{"compound": "Nb2Re2Se7Te", "space_group": "Pm", "method": "DFT-LDA", "theoretical energy gap [eV]": 0.00}
{"compound": "SnGe3Si8", "space_group": "No. 156", "system": "(0001) biaxial strain, ε = -1.2%", "method": "DFT (PBEsol)", "theoretical energy gap [eV]": 0.00}